First-principles data

2-atom In cluster on TiN(111) terminated by a complete O layer at the positions of the next N layer, lowest form found, unreacted with the surface / PBEsol (remark: the same calculation in r2SCAN+rVV10 missed its lab check; an idealized termination) / Eb = [n E_adatom/slab − E_cluster/slab − (n − 1) E_slab]/n: -0.13 eV / reaction energy for cluster(N) → cluster(N−1) + isolated adatom, all adsorbed: -0.25 eV / average energy per atom needed to remove all atoms of the cluster from the surface to vacuum as free atoms: 2.61 eV
W_n cluster (n = 2) on Si(100)-(2×1) precovered with one OH + H pair per dimer, all OH on a single side of the dimer row, lowest form found, including any reaction with the surface / rev-vdW-DF2 (remark: the same calculation in r2SCAN+rVV10 missed its lab check; an atom lies within the surface; it reacts with the surface, and a lower structure may well be missing) / Eb = [n E_adatom/slab − E_cluster/slab − (n − 1) E_slab]/n: 0.56 eV / energy per atom relative to the bulk metal: 3.25 eV / average energy per atom needed to remove all atoms of the cluster from the surface to vacuum as free atoms: 5.48 eV